Calculated properties

Pd<sub>3</sub>Au<sub>3</sub>Cu<sub>2</sub> (100) surface (Immm), 3.9 Å thick film
functional: DFT-HSE06
average DOS within approximately ±0.2 eV of the Fermi level: 0.275 states/eV per atom

TiIrCoAl (110) surface (P4mm), 6.4 Å thick film
functional: HSE03
average DOS within approximately ±0.2 eV of the Fermi level: 0.482 states/eV per atom

TaNbCN (11-20) surface (P3m1), 6.0 Å thick film
functional: DFT-PBEsol
average DOS within approximately ±0.2 eV of the Fermi level: 0.664 states/eV per atom

NiPtBi<sub>2</sub> (11-20) surface (P-3m1), 4.3 Å thick film
functional: r2SCAN+rVV10
average DOS within approximately ±0.2 eV of the Fermi level: 0.489 states/eV per atom

ScTeSe (010) surface (Cmcm), 21.7 Å thick film
functional: DFT-HSE06
remark: doubtful
average DOS within approximately ±0.2 eV of the Fermi level: 0.413 states/eV per atom

Nb<sub>2</sub>VAu (110) surface (P4/mmm), 6.8 Å thick film
functional: r2SCAN+SOC
average DOS within approximately ±0.2 eV of the Fermi level: 0.862 states/eV per atom

Cd2SSe (I41/amd), (110) surface, 5.9 Å film
functional: DFT-r2SCAN
average DOS within approximately ±0.2 eV of the Fermi level: 0.255 states/eV per atom

Ti<sub>2</sub>RuNi<sub>2</sub>Al<sub>5</sub> (101) surface (P4/mmm), 5.7 Å thick film
functional: DFT-PBEsol
average DOS within approximately ±0.2 eV of the Fermi level: 0.770 states/eV per atom

Zr<sub>3</sub>Fe<sub>2</sub>Ir (110) surface (P4/mmm), 4.5 Å thick film
functional: DFT-r2SCAN
average DOS within approximately ±0.2 eV of the Fermi level: 0.933 states/eV per atom
spin polarization P close to the Fermi level: -33.85 %
largest atomic spin magnetic moment: 2.519 μ_B

Sc<sub>2</sub>PtPd (110) surface (Fm-3m), 13.8 Å thick film
functional: r2SCAN+SOC
average DOS within approximately ±0.2 eV of the Fermi level: 0.638 states/eV per atom

TaAl (10-10) surface (P6<sub>3</sub>/mmc), 12.6 Å thick film
functional: DFT-PBEsol
average DOS within approximately ±0.2 eV of the Fermi level: 0.607 states/eV per atom

Pt5Al (C2/m), (110) surface, 10.9 Å film
functional: HISS
average DOS within approximately ±0.2 eV of the Fermi level: 0.503 states/eV per atom

LiC6 (P6/mmm), (10-10) surface, 7.5 Å film
functional: WC
average DOS within approximately ±0.2 eV of the Fermi level: 0.303 states/eV per atom

BaSrRhO<sub>3</sub> (100) surface (C2/m), 6.5 Å thick film
functional: DFT-r2SCAN
average DOS within approximately ±0.2 eV of the Fermi level: 0.384 states/eV per atom

Rh<sub>8</sub>Co (001) surface (I4/mmm), 7.5 Å thick film
functional: DFT-HSE06
remark: not the ground state
average DOS within approximately ±0.2 eV of the Fermi level: 0.529 states/eV per atom
spin polarization P close to the Fermi level: -52.32 %
largest atomic spin magnetic moment: 2.393 μ_B

SrSc2In3 (P4/mmm)
functional: DFT-r2SCAN
average DOS within approximately ±0.2 eV of the Fermi level: 0.674 states/eV per atom